Computed values

When hexagonal CoAuO2 (No. 194) is calculated with HSE06, the cell parameter a is 2.891 Å, the calculated density is 10.95 g/cc and the average nearest-neighbor distance is 1.955 Å. When Ir2CuAl4 (R-3m) (+1.5% biaxial strain in the (0001) plane) is calculated with GGA-PBEsol, the N(E) within ~0.2 eV of EF is 0.244 states/eV per atom, the E_strained − E_unstrained is 7.058 meV per atom and the direction-averaged in-plane stress σip (positive for tension) is 5.179 GPa. When orthorhombic Pu (No. 70) is calculated with GGA-PBEsol, the N(E) within ~0.2 eV of EF is 1.984 states/eV per atom and the average Fermi velocity is 2.512 10⁵ m/s. When CdTi2C (R-3m) is calculated with PET-OMat-S (machine-learned potential), the bulk modulus B is 113 GPa. We ran MS0 on orthorhombic CdCs2Te2 (No. 72) and found that its calculated band gap is 2.46 eV. When cubic IrCr2 (No. 227) ((001) plane strained biaxially by +1%) is calculated with r2SCAN+rVV10, the calculated band gap is 0.00 eV. We ran WC on rhombohedral Sb2Se3 (No. 166) (P = 2 GPa) (remark: doubtful) and found that its N(E) within ~0.2 eV of EF is 0.454 states/eV per atom. When tetragonal Zn4NiPt5 (No. 123) is calculated with r²SCAN, the heat of formation is -0.48 eV atom⁻¹.